With DFT-r2SCAN, we obtain for Zr6NiN3 [P21/m] an electronic DOS at the Fermi energy of 0.48 per eV per atom. Calculations on Li2Nb4O11 [C2/m] with r2SCAN+rVV10 yield an electron effective mass for density of states calculations of 3.4 m₀, a conduction band effective density of states Nc at 300 K of 1.6e+20 per cm³, a spacing of the two lowest CBs of 0.90 eV, a valence-band hole effective mass of 7.2 m₀, a hole DOS effective mass of 11 m₀ and an effective density of states in the valence band at 300 K of 9.2e+20 per cm³. Calculations on SrTeO3·H2O [P21/c] with r2SCAN+rVV10 shifted to the HSE06 gap yield a zero-frequency electronic refractive index of 1.79, an electronic dielectric constant of 3.21, an optical constant n at 589 nm of 1.82, a long-wavelength Δn of 0.106, a birefringence at 589 nm of 0.118 and an Abbe number (νd) of 35. With DFT-r2SCAN, we obtain for SnAlZn2Rh4 [P4/mmm] an electronic DOS at the Fermi energy of 0.17 per eV per atom. Calculations on TiNpCdO6 [P-31c] with r2SCAN+U yield a 4d orbital population per Cd atom (occupied states) of 9.9, an occupied Cd 4d band center relative to the valence band maximum of -6.35 eV, a 6d orbital population per Np atom (occupied states) of 1.6, an occupied Np 6d band center relative to the valence band maximum of -3.51 eV, a 5f orbital population per Np atom (occupied states) of 3.5 and an occupied Np 5f band center relative to the valence band maximum of -1.45 eV. With DFT-r2SCAN, we obtain for Ca3Mg2In3 [Immm] a spectral width of the hyperbolic regime of 0.00 eV and a mean imaginary part of the interband dielectric function from 800 to 2500 nm of 39. Calculations on Ag2Mg3Ca2 [C2/m] with DFT-r2SCAN yield an imaginary part of the interband dielectric function at 3 eV of 3.5 and an imaginary part of the interband dielectric function at 5 eV of 2.5. Calculations on Li5SbO4 [P21/m] with r2SCAN shifted to the HSE06 gap yield a refractive index at 589 nm at 25° to the c axis of 1.85, an index of refraction for b-polarized light (589 nm) of 1.94 and a refractive index n at 38° from [100] (λ = 589 nm) of 1.96.